Simulation summary

## Si, C_Si-Sn_Si pair, charge 0, C3v symmetry
r²SCAN results
C–Si separation averaged over 3 neighbours of the defect's carbon atom (64-site supercell, single-k-point sampling): 1.989 Å
total spin magnetic moment: 0 μ_B